{"compound": "SrPd2Ga", "space_group": "P63/mmc", "system": "(10-10) surface, 11.3 Å film", "method": "DFT-HSE06", "calculated band gap [eV]": 0.00}
{"compound": "CoFe", "system": "(110) film, about 8 Å thick, with Mn for the outermost Fe", "method": "WC", "calculated band gap [eV]": 0.00}
{"compound": "MnPdP(1 0 0) surface", "space_group": "P4/nmm, #129", "system": "film 7.3 angstroms in thickness", "method": "HSE12s", "calculated band gap [eV]": 0.00}
{"compound": "Ti2FePdSb2", "space_group": "I-42d, #122", "method": "evGW0@r2SCAN", "calculated band gap [eV]": 0.87}
{"compound": "Cs2OsO2Cl4(1 0 0) surface", "space_group": "I4/mmm, #139", "system": "film 7.2 angstroms in thickness", "method": "DFT-HSE06", "calculated band gap [eV]": 3.44}
{"compound": "Pt4Zn3Al", "space_group": "Fmmm", "method": "DFT-r2SCAN", "calculated band gap [eV]": 0.00}
{"compound": "InGaAs2", "space_group": "P-4m2", "lab value": "Ga0.5In0.5As (alloy, F-43m): band gap 0.72 eV (polycrystal, 300 K, direct, n = 5e16 to 2.5e18 cm-3, photoconductivity)", "method": "DFT-HSE06", "calculated band gap [eV]": 0.64}
{"compound": "ScInSnF6", "space_group": "P3", "system": "sheet, 2 layers", "method": "HSE12s", "calculated band gap [eV]": 3.11}
{"compound": "Rb2PdBr4Cl2", "space_group": "I4/mmm, #139", "method": "DFT (LDA)", "calculated band gap [eV]": 0.53}
{"compound": "Na2O", "space_group": "P-3m1, #164", "method": "DFT-r2SCAN", "calculated band gap [eV]": 0.90}
{"compound": "Au5Sn4(0 0 1) surface", "space_group": "I4/m, #87", "system": "film 6.1 angstroms in thickness", "method": "DFT-HSE06", "calculated band gap [eV]": 0.00}
{"compound": "Ca4Pd2N", "space_group": "I4/mmm", "system": "(100) surface, 7.0 Å film", "method": "DFT-HSE06", "calculated band gap [eV]": 0.00}
{"compound": "V8W", "space_group": "I4/mmm, #139", "method": "r2SCAN+SOC", "calculated band gap [eV]": 0.00}
{"compound": "PtNi2Cu3", "space_group": "P3m1", "system": "(11-20) surface, 5.2 Å film", "method": "DFT-HSE06", "calculated band gap [eV]": 0.00}
{"compound": "RhPt8Al2(0 0 1) surface", "space_group": "C2/m, #12", "system": "film 17.7 angstroms in thickness", "method": "TM", "calculated band gap [eV]": 0.00}
{"compound": "Ta5Mo4(1 0 0) surface", "space_group": "I4/mmm, #139", "system": "film 19.3 angstroms in thickness", "method": "MS0", "calculated band gap [eV]": 0.00}